1. pristine Rh(111), surface Rh atom (bonded to 2 H and 9 Rh; 0.1 Å above the adsorbate-free surface's top heavy atom; one of 6 alike) beside reacted trisilylamine (split into H3NSi3 (on Rh) and 6 × H (on Rh)), θ = 1.01 nm⁻²: r²SCAN+rVV10 (remark: other products may be lower) Rh–H bond length 1.88 Å, length of the shortest rhodium–rhodium bond 2.64 Å, Rh-Rh bond length (max) 2.70 Å